DFT results

Calculations on an O atom (neighbours In at 2.08 Å (which has 5 O), In at 2.12 Å (6 O), In at 2.14 Å (6 O)) in amorphous In2O3 (defect-free, quenched sample 2, 1 eV broadening, energy scale calibrated to ZnO's measured peak) with LAK with a full core hole on r2SCAN geometries (remark: such values missed their lab check; a learned potential made the glass) yield an O K-edge absorption threshold (taken at a cross-section of 0.25 Mb) of 531.07 eV, an O K-edge absorption centroid position in the 528–548 eV window of 538.01 eV, a photon energy of the 1st of 2 absorption maxima at the oxygen K edge of 532.5 eV and a position of the 2nd of 2 oxygen K-edge absorption peaks of 537.6 eV. Calculations on the α-Al2O3(0001)-supported Bi_2 cluster (bare support) (most stable structure located, not reacted with the substrate) with PBEsol (remark: the same calculation in r2SCAN+rVV10 missed its lab check; the flat form isn't level) yield an energy gain per atom on clustering of isolated adatoms (positive if clustering is favorable) of 1.10 eV, an energy cost of splitting off one atom as an isolated adatom of 2.20 eV and an E_b/n relative to isolated gas-phase atoms (positive = bound) of 2.10 eV. Calculations on the reaction H2* → 2 H* on Si-terminated tetragonal MoSi2(112) precovered with 9.7 H per nm² (1.24 nm² cell) with harmonic transition-state theory on optB88-vdW//rev-vdW-DF2 (remark: the same calculation in rev-vdW-DF2 missed its lab check on clean surfaces' barriers; the surface itself rearranges; the barrier may be too high, as the path starts above the reactants' lowest state; the layer rearranges into a higher form than its reference, and a lower one may exist; DFT didn't follow the whole path) yield a log10 of the site-normalized backward rate constant in s⁻¹ at unit coverages, 300 °C of 2.6. Calculations on hexafluorobutadiene adsorbed on amorphous SiO2 with 4.1 OH per nm² (adsorbed as the whole molecule, 0.69 per square nanometre) with r2SCAN+rVV10 (remark: one small patch, and a learned potential made the glass; the surface is metastable, as it has a lower form) yield a substrate deformation energy E_def,sub of 0.02 eV, an energy cost of distorting the adsorbate from its free geometry to its adsorbed geometry of 0.02 eV, a ΔE_int of the deformed adsorbate and slab of -0.78 eV and an E_c^nl contribution to E_ads of -0.45 eV. With rev-vdW-DF2, we obtain for *N2H4 → *NH2NH + *H on NH*-precovered Mo(110), 12.5 NH* nm⁻² (slab area 1.12 × 10⁻¹⁴ cm² per cell) (remark: this method missed its lab check on clean surfaces' barriers; the barrier may be too high, as the path starts above the reactants' lowest state; any barrier to entering the layer is left out) an E_a,app (from the gas-phase reactant) of 0.25 eV. Calculations on the step in which adsorbed N2H4 and adsorbed F react to give adsorbed NH2NH and adsorbed HF on W(110) with harmonic transition-state theory on optB88-vdW//rev-vdW-DF2 (remark: the same calculation in rev-vdW-DF2 missed its lab check on barriers) yield a log10 of the site-normalized backward rate constant in s⁻¹ at unit coverages, 300 °C of 8.5. Calculations on Ca at the Ga position (CaGa) in cubic GaAs (-1 charge state, 1 × 10²⁰ defects per cm³, excluding phonon scattering by free carriers) with HSE06 (partly with r2SCAN force constants) + T-matrix and Boltzmann transport (remark: the same calculation in r2SCAN missed its lab check on dopants that give free carriers; the defect's scattering is probably a little low; from a small supercell, whose images affect the defect strongly) yield a κ_L at 200 K of 29.9 W/mK, a κ_L at 400 K of 17.7 W/mK and a κ_L at 600 K of 12.6 W/mK. With scalar-relativistic r2SCAN, we obtain for an isolated pair of neutral Ca and Tl atoms (lowest electronic state found, the interaction energy over the bare nuclei's repulsion) (remark: not checked against measurements; lacks spin-orbit coupling, which matters here) a screening function χ at an internuclear separation of 2.8 Å of -6.15e-05. Calculations on gaseous AsH2(NHMe)⁺ (doublet, cation of: (methylamino)arsine) with ωB97X-D3(BJ) yield a centre-to-ligand As–H distance of 1.508 angstrom, a distance between As and N of 1.818 angstrom, a bond angle ∠(H–As–H) of 102 ° and a ∠H–As–N of 98 °. With r2SCAN+rVV10, we obtain for tetragonal P42/nmc Hf0.5Zr0.5O2 with Ca substituting 9.38% of the cation sites and charge-compensating vacancies on 4.69% of the O sites (fully relaxed, single Zr15Hf14Ca3O61 SQS) (remark: this method missed its lab check; a more distorted form of the stress-free polar phase is lower; the tetragonal cell is distorted, and is tetragonal only on average; nearer to cubic than to tetragonal) an E − E_Pca2_1 of -83.2 meV per formula unit. Calculations on paired Ni and Si vacancies in NiSi2 (Fm-3m, No. 225) with r2SCAN (remark: not checked against measurements; an unusually large prefactor, for which the harmonic approximation is untested) yield a Vineyard attempt frequency of 550000 THz. Calculations on a pair of neutral C and Tl atoms in vacuum (classical trajectories on the repulsive branch of the lowest potential curve found, at the stated c.m. energy) with scalar-relativistic PBE0 (remark: not checked against measurements) yield a σ_MT(E = 100 eV) of 2.93 Å², a σ_MT(E = 300 eV) of 1.73 Å², a σ_MT(E = 1000 eV) of 0.870 Å² and a σ_MT(E = 3000 eV) of 0.403 Å². With r2SCAN + a Boltzmann size-effect model, we obtain for CdAu3 (Pm-3m, No. 221) (monocrystalline with (111) top facet, current flow along [10-1], zero surface specularity) (remark: not checked against measurements; its bulk resistivity comes from a calculation that missed its lab check) a ρ_film (5 nm, 295 K) of 14.1 micro-ohm cm, a ρ_film (10 nm, 295 K) of 10.3 micro-ohm cm and a ρ_film (20 nm, 295 K) of 8.25 micro-ohm cm. With PBEsol on rescaled r2SCAN geometries, we obtain for H_{i} migration in Nb2N (P-31m, No. 162) (remark: not checked against measurements; reaching this path from the most stable site may cost more) a diffusion barrier in the (001) plane without zero-point correction of 0.61 eV and an activation energy for migration in the (001) plane including r2SCAN zero-point energy of 0.68 eV. With ωB97X-D3(BJ), we obtain for gaseous HfCl2(OH)⁻ (singlet, anion of: dichloro(hydroxo)hafnium) a Hirshfeld partial charge on hafnium of 0.01 e, a Hirshfeld net atomic charge on each chlorine of -0.35 e and a Hirshfeld charge on the OH ligand of -0.31 e. With r2SCAN, we obtain for the 12 O atoms (those within 4 Å of the defect) at an O vacancy (charge 0; the missing O was bonded to 2 In and 2 Zn; nearest metals Zn at 1.7 Å, In at 1.8 Å, In at 2.1 Å, Zn at 2.9 Å and Zn at 3.5 Å) in In-Zn-O in the amorphous phase (In:Zn at. ratio 1:2) (remark: not checked against measurements; a learned potential made the glass; it may ionize in a larger cell) an average initial-state O 1s BE shift vs. the same atoms in the defect-free cell of -0.01 eV. Calculations on a surface O atom (bonded to H and Zn, and to Hf of the adsorbate; donating an H bond to O; 0.5 Å above the adsorbate-free surface's top heavy atom) beside the adsorbed product of the step O-H* + Hf(NMe2)4 → O-Hf(NMe2)3* + HNMe2 on hydroxylated wurtzite ZnO(0001), with 5.6 bridging OH per nm² (coverage 0.92 per nm²) with r2SCAN+rVV10 (remark: the slab has an unscreened polarization field; the product may have lower forms) yield an oxygen–hydrogen bond length of 0.99 angstrom, an oxygen–zinc bond length of 2.00 angstrom, a surface–adsorbate O–Hf bond length of 2.06 angstrom and a H···acceptor distance of the hydrogen bond donated to O of 1.73 angstrom. Calculations on an O atom (bonded to 2 Ga and 1 Zn; 2.52 Å from the defect) at an O vacancy (charge 0; the missing O was bonded to 3 Ga; nearest metals Ga at 1.7 Å, Ga at 1.9 Å, Ga at 2.4 Å, Ga at 2.8 Å and Zn at 3.3 Å) in a-InGaZnO4 cooled at a rate of 3 × 10¹² K/s with r2SCAN (remark: not checked against measurements; a learned potential made the glass; with the core hole its sign may differ) yield an initial-state O 1s core-level shift (CLS) from the mean O binding energy in the defect-free film of 0.19 eV and a ΔE_B(O 1s, initial state) with respect to the same site in the defect-free cell of -0.04 eV. With PBE0-D3(BJ)//ωB97X-D3(BJ), we obtain for the gas-phase dissociative ionization e⁻ + Al(iBu)Cl2 → Al(iBu)Cl + Cl⁺ + 2 e⁻ (remark: not checked against measurements) a thermochemical threshold at 0 K of 17.93 eV. With ωB97X-D3(BJ), we obtain for gaseous SiH2(OEt)⁻ (singlet, anion of: ethoxodihydridosilicon) a ZPE correction of 2.297 eV. Calculations on substitutional P on the Ir site at the 1/2⟨110⟩ edge dislocation in Ir (Fm-3m, No. 225) (b = 1/2⟨110⟩, ξ ∥ ⟨112⟩, (111) glide plane, defect repeated periodically every 9.4 Å along the line) with r2SCAN on PBEsol geometries (remark: this method missed its lab check in other metals) yield a dislocation binding energy E_b (E_b > 0 means attraction) of 3.53 eV. With ωB97M-V//ωB97X-D3(BJ), we obtain for the gas-phase dissociation MoCl(OH) → MoCl + OH (remark: not checked against measurements) a bond dissociation energy at 0 K of 4.03 eV. Calculations on a pair of neutral C and F atoms in vacuum (lowest-energy state found, zero impact parameter, as a function of c.m. collision energy) with scalar-relativistic MP2 (remark: not checked against measurements) yield a minimum interatomic separation R_min in a collision at 1000 eV of 0.2289 angstrom and a minimum interatomic separation R_min in a collision at 3000 eV of 0.1255 angstrom. With r2SCAN+rVV10//rev-vdW-DF2, we obtain for WOCl4(ads) on Si-terminated WSi2(112), tetragonal phase (remark: the same calculation in rev-vdW-DF2 missed its lab check on binding energies; some starts fell apart, so it may be short-lived) a free energy of adsorption with harmonic vibrational contributions at 200 °C and 10 Pa of -1.19 eV, a free energy of adsorption with harmonic vibrational contributions at 300 °C and 10 Pa of -0.91 eV and a free energy of adsorption with harmonic vibrational contributions at 400 °C and 10 Pa of -0.64 eV.